First-principles data

Q: What does HSE06-D3//r2SCAN+rVV10 give for AlMe2Cl adsorbed on dried amorphous SiO2, with strained, exposed Si and 1.4 free OH per nm² (coverage 0.69 × 10¹⁴ cm⁻², molecular state) (remark: the same calculation in r2SCAN+rVV10 missed its lab check; one small patch, and a learned potential made the glass; the surface is metastable, as it has a lower form; at best metastable, as a reacted form is lower in r2SCAN+rVV10)?
A: The binding energy relative to ½ (Me2AlCl)2 in the gas phase (negative = more stable than the free molecule) is -1.12 eV.

Q: What does PBEsol give for the point defect Nb_Si in beta-silicon nitride (space group P63/m) (in the q = +1 charge state) (remark: its small supercell probably lowers the symmetry)?
A: The on-site spring constant k_min of niobium in the most compliant direction is 30.5 eV/Å², the intermediate principal value of the onsite force-constant tensor Φ_ii of the niobium atom is 38.9 eV/Å² and the on-site IFC of Nb (stiffest axis) is 46.8 eV/Å².

Q: What does r2SCAN + defect scattering theory give for the point defect Mg_Al in intermetallic Mo3Al (space group Pm-3n) (remark: not checked against measurements)?
A: The dρ_0/dc (c → 0) is 0.927 μΩ cm per at.%.

Q: What does r2SCAN+rVV10 give for the ligand transfer F* + GaCl3 → Cl* + GaFCl2, which hands Cl to a top Al atom (originally bonded to 5 F) on α-AlF3(01-12) at its fivefold site (1.92 nm² cell) (remark: the ligand ends on another atom)?
A: The ΔE_ZPE for the reaction, from isolated reactants to isolated products is -0.01 eV.

Task: estimate the PBE0-D3(BJ)/SMD//B3LYP-D4 with no outer waters result for the aqueous conversion of [Hf(C2H4NO2)2(OH)2(H2O)] (pentagonal bipyramidal, singlet, ligand bound by 2 amine N and 2 carboxyl O) to [Hf(C2H4NO2)(C2H5NO2)(OH)3] (octahedral, singlet, ligand bound by 1 amine N and 2 carboxyl O, protonated at amine N) (balanced by liquid water; ligand, in any protonation state: glycinate) (remark: not checked against measurements).
Answer: standard Gibbs free energy change at 25 °C -6.2 kJ mol⁻¹

Q: What does rev-vdW-DF2//r2SCAN+rVV10 give for the reaction HfCp(NMe2)3 → Hf(C5H5)(NMe2)2* + NMe2* (HfCp(NMe2)3 = (cyclopentadienyl)tris(dimethylamido)hafnium) at a full inhibitor layer of acetic acid (bound by AcOH → C2H3O2* + ½ H2; 7.6 per nm²) on bare Ru(0001) slab (cell footprint 1.57 nm²) (remark: not checked against measurements; a structure isn't fully relaxed; a surface atom is drawn up, over an unknown barrier; from a constrained structure, not a true saddle)?
A: The TS energy relative to separated reactants is 7.01 eV, the E_TS − E_IS, with the adsorbed state as initial state (IS) is 7.51 eV and the change in transition-state energy on inhibition, inhibited minus uninhibited, most favourable site on each surface is 8.79 eV.

Task: estimate the ωB97M-V without VV10//ωB97X-D3(BJ) result for gaseous S2F10 (name: disulfur decafluoride).
Answer: μ 0.00 D

Q: What does r2SCAN-D4//ωB97X-D3(BJ) give for the ionizing collision of an electron with a free Ge(O)H2 molecule producing Ge(O)H + H⁺ + 2e (remark: not checked against measurements)?
A: The E_th (thermochemical, 0 K) is 16.36 eV.